First-principles data

HfO$_{2}$:Ca (Pca2₁, 3.12% cation-site substitution, 1.56% of O sites vacant for charge balance), lattice-matched to the polar phase's (111) plane under +3% biaxial strain, own minimum-energy orientation, cation disorder from a single Hf$_{31}$CaO$_{63}$ SQS by PBEsol (remark: not checked against measurements) → smallest of the three pseudocubic lattice parameters 5.086 Å, b$_{pc}$ (a$_{pc}$ ≤ b$_{pc}$ ≤ c$_{pc}$) 5.105 Å, longest pseudocubic lattice parameter 5.299 Å
interstitial H near the Al$_{2}$O$_{3}$/GaN(0001) interface, N-face (000-1) GaN against Al$_{2}$O$_{3}$, interface 2, 5.1 Å into the GaN, neighbours 1 N (charge +1) or 3 Ga (charge -1) by HSE06 (remark: one site in one model; one charge is only metastable; this method missed its lab check; includes rebonding) → vertical transition level relative to the valence band maximum of GaN, q = 0 → +1 0.01 eV, Franck-Condon relaxation energy in charge state +1 after the vertical transition from 0 3.94 eV, total mass-weighted displacement, +1/0 7.9 amu^½ Å
Si(100)-(2×1), with one Cl on each dimer atom, one impact of a neutral 50 eV Ar atom, incident at 75° from the normal, on a line that passes 1.52 Å from Cl 1.9 Å above the top and 0.90 Å from Cl 1.9 Å above the top, slab at 0 K, depths below the host's highest atom, negative above it by r²SCAN molecular dynamics (remark: one trajectory, not a mean) → change in potential energy ΔU at t = 119.5 fs 5.88 eV, change in potential energy ΔU at t = 159.9 fs 5.69 eV, change in potential energy ΔU at t = 411.9 fs 2.72 eV
AlN [F-43m], In on Al's site at the intrinsic stacking fault on (111), charge 0, relative to its site in the bulk by HSE06 on r²SCAN geometries (VASP) (remark: not checked against measurements) → E$_{site}$ at d = 0.3 Å from the fault center (cation-face side, hexagonal layer) 0.149 eV, relative defect energy ΔE at a hexagonal (h) site 2.2 Å from the fault mid-plane towards the anion-polar face 0.062 eV, relative energy of the site in a cubic-stacked layer 4.7 Å from the fault centre towards the anion-terminated face -0.004 eV
F + Nb system (two neutral atoms in free space), lowest-energy state found, classical scattering from the repulsive branch, Nb incident on F at rest, as a function of laboratory energy by scalar-relativistic r²SCAN (remark: not checked against measurements) → nuclear stopping cross section per target atom at a projectile energy of 589 eV 446 eV Å², nuclear stopping cross section per target atom at a projectile energy of 1767 eV 821 eV Å², nuclear stopping cross section per target atom at a projectile energy of 5890 eV 1400 eV Å², nuclear stopping cross section per target atom at a projectile energy of 17671 eV 1910 eV Å²
SiI2N(CH3)2 adsorbed on Si-terminated NbSi2(10-12) by rev-vdW-DF2 (remark: some starts fell apart, so it may be short-lived) → Bader net charge Q$_{ads}$ -0.57 e, work function shift on adsorption at 1 adsorbate per 1.53 nm² -0.49 eV, maximum harmonic vibrational wavenumber of the adsorbate 3042 cm-1
layered hexagonal AlN alloyed with La (8.33% of the cation sublattice), flat layers imposed, film constrained in plane to the (0001) net of the wurtzite phase, equibiaxial strain -2%, alloy modeled by one Al$_{44}$La$_{4}$N$_{48}$ SQS by r²SCAN+rVV10 (remark: not checked against measurements) → energy referenced to the wurtzite film 549.2 meV per formula unit
the gas-phase dissociative ionization e⁻ + W(NtBu)2(NMe2) → W(NtBu)2 + NMe2⁺ + 2 e⁻ by B2GP-PLYP-D3(BJ)//ωB97X-D3(BJ) (remark: not checked against measurements; a ground state's spin is unsure; the ion is taken intact, though it has a lower isomer) → thermochemical threshold at 0 K 12.82 eV
gas-phase dissociation InH3(OH2)⁺ (in loosely held pieces) → InH2(OH2)⁺ + H by ωB97M-V//ωB97X-D3(BJ) (remark: not checked against measurements) → dissociation energy (T = 0 K) 0.03 eV
Ru [P6$_{3}$/mmc, #194], Pt solute–vacancy exchange jump into a neighboring Ru site, jump vector (0.33, 0.67, 0.5) in fractional coordinates, jump length 2.64 Å by LAK + a wind-force scattering model (remark: the same calculation in r2SCAN missed its lab check; its sign is often wrong in transition metals) → wind effective charge–resistivity product K for current along the hop direction (negative if the atom is pushed with the electrons) 29 μΩ·cm
silanol-terminated SiO$_{2}$(101) in the α-cristobalite structure, α$_{OH}$ = 4.9 OH/nm² (single silanols only), reaction O-H* + SiH(NMe2)3 → O-Si(NMe2)3* + H2 (first ligand exchange), slab model with a 1.63 nm² lateral cell by r²SCAN+rVV10 → QTAIM (Bader) charge of the reacting O atom at the transition state -1.56 e, QTAIM (Bader) charge of the reacting Si atom at the transition state 3.15 e
LiNbO3-type LiTaO$_{3}$, aluminum at an interstitial site by DD-RSH-CAM (remark: the guest may have taken a host atom's site; this charge state isn't settled) → shortest Al–O bond length, q = +3 1.89 Å, shortest Al–O bond length, q = +2 1.85 Å
alpha-Al$_{2}$O$_{3}$ [R-3c, #167], cobalt at an interstitial site, spin state with total moment 1 μB for defect charge 0 and 0 μB for defect charge -1 by r2SCAN (remark: one charge is never the lowest (negative U); a lower electronic state was found; such values missed their lab check) → luminescence band width at 0 K for capture of a hole by the defect with charge -1 0.57 eV
mitrofanovite Pt$_{3}$Te$_{4}$, r2SCAN-relaxed structure by LAK + Boltzmann transport with a constant relaxation time (remark: the same calculation in r2SCAN missed its lab check on Hall coefficients for a constant mean free path; without dispersion, so weakly bound layers or chains may lie too far apart; so anisotropic that a polycrystal's value can lie far from the mean) → ordinary R$_{H}$ at 295 K (H ∥ a, low-field limit, negative if electron-like) 4.45 ×10⁻¹⁰ m³/C, ordinary part of the weak-field Hall coefficient at 295 K for H//c (R$_{H}$ < 0 if electron-like) 5.24 ×10⁻¹⁰ m³/C, orientation-averaged normal Hall coefficient at 295 K (low field, negative for n-type conduction) 4.71 ×10⁻¹⁰ m³/C
NiSi [Pnma, #62], ruthenium at an interstitial site by PBEsol on r²SCAN geometries (remark: not checked against measurements; it pushes an atom of Ni off its site) → dissolution energy of Ru, referenced to bulk Ru 0.78 eV
amorphous InGaZnO_x (In/Ga/Zn molar ratio 5/1/6), O atom (bonded to 3 In; to 4 In without the defect; 2.79 Å from the defect) at interstitial H (charge +1; as a hydroxyl; nearest metals Zn at 2.6 Å, In at 2.7 Å, In at 2.7 Å, In at 2.9 Å and Zn at 2.9 Å) by LAK on r²SCAN geometries (remark: such values missed their lab check; a learned potential made the glass) → nuclear quadrupole coupling constant C_Q of ¹⁷O 4.41 MHz